1. In₂BiO₂ [No. 69]: PBEsol density of states within about 0.4 eV of the Fermi level 0.317 states/eV per atom, highest zone-centre vibration of the computed cell 586.6 cm⁻¹
2. VW [No. 221]: r2SCAN density of states within about 0.4 eV of the Fermi level 0.854 states/eV per atom
3. Mg2LaHg2 [Fmmm]: PBEsol density of states within about 0.4 eV of the Fermi level 0.713 states/eV per atom, highest zone-centre vibration of the computed cell 266.3 cm⁻¹
4. La₃Y [No. 221]: LDA density of states within about 0.4 eV of the Fermi level 1.419 states/eV per atom, shear modulus (Hill average) 20.86 GPa, Young's modulus (Hill average) 52.08 GPa, highest zone-centre vibration of the computed cell 123.9 cm⁻¹, Poisson's ratio (Hill average) 0.248, longitudinal speed of sound in a polycrystal 3.073 km/s
5. Hf₂SbAsBi₂ [No. 99]: mBEEF (remark: doubtful) density of states within about 0.4 eV of the Fermi level 0.258 states/eV per atom
6. WNi₂Pt₂ [No. 12]: HSE06 density of states within about 0.4 eV of the Fermi level 0.493 states/eV per atom, highest zone-centre vibration of the computed cell 227.7 cm⁻¹, energy of mixing from WNi4 and WPt4 in the I4/m structure -54.24 meV/atom
7. AuNiSn₄ [No. 123]: HSE06 density of states within about 0.4 eV of the Fermi level 0.368 states/eV per atom, highest zone-centre vibration of the computed cell 164.4 cm⁻¹
8. ZrTiV10 [C2/m]: r2SCAN+SOC density of states within about 0.4 eV of the Fermi level 1.571 states/eV per atom
9. rock-salt InAs [No. 225]: optB88-vdW density of states within about 0.4 eV of the Fermi level 0.571 states/eV per atom, highest zone-centre vibration of the computed cell 157.1 cm⁻¹
10. Pt2CuAl [P4/mmm]: AM05 density of states within about 0.4 eV of the Fermi level 0.212 states/eV per atom
11. TiAl [No. 51]: HSE06 density of states within about 0.4 eV of the Fermi level 0.604 states/eV per atom
12. Al₂B₅N₆P [No. 160]: r2SCAN density of states within about 0.4 eV of the Fermi level 0.030 states/eV per atom
13. L12 TiPd₃: r2SCAN density of states within about 0.4 eV of the Fermi level 0.815 states/eV per atom
14. Ti₄NiPd [No. 123]: optB86b-vdW density of states within about 0.4 eV of the Fermi level 0.858 states/eV per atom
15. MoWReS₅Te [No. 8]: HSE06+D3(BJ) density of states within about 0.4 eV of the Fermi level 0.241 states/eV per atom, energy of mixing from Mo2ReS5Te and W2ReS5Te in the Cm structure -8.646 meV/atom
16. LaYSc₂Au₄Ga₄ [No. 12]: BLYP density of states within about 0.4 eV of the Fermi level 0.557 states/eV per atom